Simulation summary

rutile vanadium dioxide (P4₂/mnm), (110) face, 6.4 Å film by DFT (r2SCAN) → vacuum work function 5.56 eV; vs lab value: VO2 (P21/c): work function = 4.81 eV